crystal	symmetry	case	method	remark	result
Ir	Fm3̄m	diffusion of interstitial oxygen	RPBE + harmonic transition-state theory on rescaled r2SCAN geometries and vibrations	the same calculation in r2SCAN missed its lab check on diffusivities; most of the impurity would be trapped at vacancies, so a measured diffusivity would be lower	log10 of the diffusion coefficient in m²/s at 100 °C -35.9; log10 of the diffusion coefficient in m²/s at 400 °C -22.6; log10 of the diffusion coefficient in m²/s at 800 °C -16.5; apparent activation energy of the diffusion coefficient at 400 °C 2.21 eV; log₁₀ of the diffusivity prefactor in m²/s at 400 °C -6.1
alpha-Ta2C	P-3m1	r2SCAN structure	r2SCAN + Boltzmann transport with a constant mean free path	this method missed its lab check	295 K Hall concentration (unsigned, from the mean Hall coefficient) 0.461 ×10²² cm⁻³; Hall mobility at 295 K divided by the mean free path in nm 6.16 cm²/(V s)
gas-phase dissociative electron attachment e⁻ + VCl3(OEt) → VCl2(OEt)⁻ + Cl	-	-	PBE0-D3(BJ)//ωB97X-D3(BJ)	not checked against measurements	thermochemical reaction threshold ΔE(0 K) 1.12 eV
reaction Ru(C2H5)Cp(CO)2* → Ru(CH3CH)Cp(CO)2* + H* on Ru(0001) precovered with 1.9 (Cp) per nm²	-	1.59 nm² of surface per periodic cell	rev-vdW-DF2	this method missed its lab check on clean surfaces' barriers	ETS − EIS, with the adsorbed reactant as initial state 0.54 eV; transition-state energy referenced to the vapor-phase reactant -2.27 eV; ETS(covered) − ETS(clean), both relative to the gas phase 0.26 eV
two-atom system of uncharged Cu and Re in free space	-	lowest-energy state found, zero impact parameter, as a function of c.m. collision energy	scalar-relativistic ωB97M-V	not checked against measurements	distance of closest approach at 300 eV 0.863 Å; distance of closest approach at 1000 eV 0.652 Å; distance of closest approach at 3000 eV 0.4779 Å
bare Al(111)	-	C atom (in C2H5Zn; bonded to 2 H, C and Zn) of reacted ZnEt2 (split into C2H5Zn (on Al) and C2H5 (on Al)), coverage 0.91 per nm²	r2SCAN ΔSCF on r2SCAN+rVV10 geometries	its lab check passed, but had no case like this; other products may be lower	C 1s BE (vs. EF, one-point calibration to experiment) 283.32 eV
polar orthorhombic (Pca21) ZrO2 with Zn on 3.12% of the cation sites and compensating vacancies on 1.56% of the O sites	-	(111) film at +2% biaxial strain, one quasi-random Zr31ZnO63 cell	r2SCAN+rVV10	-	average QTAIM atomic charge of Zn 1.36 e; average QTAIM atomic charge of Zr 2.69 e; average QTAIM atomic charge of O -1.34 e
polar orthorhombic (Pca21) Hf0.5Zr0.5O2 with Al on 6.25% of the cation sites and compensating vacancies on 1.56% of the O sites	-	clamped to the polar phase's (111) plane at 0% biaxial strain, in its own lowest orientation, one quasi-random Hf15Zr15Al2O63 cell	LDA	not checked against measurements	minimum pseudocubic lattice parameter 4.983 Å; intermediate pseudocubic lattice parameter 4.993 Å; length of the longest pseudocubic cell edge 5.178 Å
Mn substituting for Al at the Σ5 (310)[001] symmetric tilt grain boundary in L12 Al3Sc	-	1.89 solute atoms per nm²	PBEsol + Landauer transport	the same calculation in r2SCAN missed its lab check on pure metals' clean boundaries; the functionals differ widely on the added resistance; what a magnetic solute adds depends strongly on the functional; may not be converged	impurity-induced excess boundary resistance (resistance × area) 0.1 fΩ m²; resistance-area product 1.86 fΩ m²; average reflection probability R 52.0 %; ballistic Landauer conductance per unit area 0.2791 ×10¹⁵ S/m²
gaseous SiMe	-	name: methylsilicon	binary-encounter-Bethe (BEB) theory on Hartree-Fock orbitals with an ωB97M-V threshold	not checked against measurements	σ_ion (total, electron impact, 8 eV) 0.311 Å²; σ_ion (total, electron impact, 10 eV) 0.885 Å²; σ_ion (total, electron impact, 12 eV) 1.66 Å²; σ_ion (total, electron impact, 15 eV) 2.59 Å²; σ_ion (total, electron impact, 20 eV) 4.30 Å²; σ_ion (total, electron impact, 30 eV) 6.28 Å²
organosilica glass (SiCOH) with equimolar CH3 and Si (model composition Si₂₂C₂₂O₃₃H₆₆)	-	reaction Si-CH3 + NH3 → Si-NH2 + CH4 of one molecule with one Si-CH3 bond, one bond selected for low ETS, r = 1.84 Å, θ(Si–C–X) = 111°/111°/112°, nearest neighbors of attacked Si: 3 O and 1 C, of leaving C: 3 H and 1 Si	rev-vdW-DF2 on r2SCAN+rVV10 geometries	the same calculation in r2SCAN+rVV10 missed its lab check on reaction energies; the glass is a bond-switching model	reaction energy (relative to the gas-phase molecule and pristine glass, by-product in the gas phase, negative if exothermic) -0.71 eV
an adlayer of atomic N on Si-terminated HfSi(210) (axes b < c < a)	-	1.07 nm² cell	RPBE//rev-vdW-DF2	not checked against measurements; the surface itself rearranges; lies above a mixture of thinner and denser layers in rev-vdW-DF2	mean reaction energy per adsorbate for forming the adlayer from N₂(g), at 9.4 nm⁻² -0.65 eV